At the DFT-LDA level, fluorite-type NiSi₂ (remark: doubtful) shows a DOS within ~0.4 eV of EF of 0.327 states/eV per atom. According to GGA-PBEsol, substitutional Bi on the Nb site (next to 2 C and 4 N) in Hf₂Nb₂CN₃ (Pm) (1/8 substitution) has a DOS within ~0.4 eV of EF of 0.266 states/eV per atom. At the DFT-LDA level, Mn substituting for Ti in ZrTi2N3 (Immm) (10% Mn) shows a DOS within ~0.4 eV of EF of 0.403 states/eV per atom, a spin polarization near EF of -0.60 %, a total spin magnetic moment of the cell of 4.285 μ_B and a largest atomic spin magnetic moment of 4.050 μ_B. At the GGA-PBEsol level, substitutional Sb on the Sn site (4-fold site) in Sn₂Si₃C₂Ge₃ (Cm) (1/6 substitution) shows a DOS within ~0.4 eV of EF of 0.213 states/eV per atom.